Simulation summary

[HSE06] TiNbZr₄Zn₆ (I4/mmm) (remark: doubtful: the cell and its end members may not have kept one structure): ΔE_mix vs. P4/mmm TiZr₂Zn₃ and P4/mmm NbZr₂Zn₃ = 6.873 meV atom⁻¹
[r2SCAN] beta-aluminium titanate (Cmcm), +2% uniaxial strain along [001]: lowest Γ-point phonon frequency excluding acoustic modes (imaginary reported as negative) = 137.1 cm^-1, mean high-frequency relative permittivity = 3.853, mean long-wavelength refractive index = 1.963 [experiment: unstrained Al2TiO5 (Cmcm): refractive index 2.025 (at 589 nm, least principal value)]
[MACE-MPA-0 (machine-learned potential)] Ba2ScRuO6 (Fm-3m) (remark: not the ground state): enthalpy of formation = -2.59 eV atom⁻¹
[r²SCAN+D3(BJ)] CsRbLa₂O₄ (P-6m2), +1.5% biaxial strain in the (0001) plane: atomic volume = 20.6 Å³/atom